- FeAg$_{2}$GeS$_{4}$ in #121: DFT-r2SCAN basal-plane hole effective mass 3.2 m0, c-axis hole effective mass 9.8 m0
- In$_{3}$La$_{4}$ in #148: DFT-r2SCAN (remark: metallic, and in good metals electrons carry most of the heat) B/G 2.37, v$_{l}$ 3.09 km s⁻¹, v$_{t}$ 1.61 km s⁻¹, v$_{m}$ 1.80 km s⁻¹, Debye temperature T$_{D}$ 170 K, lower limit of lattice thermal conductivity 0.35 W/m-K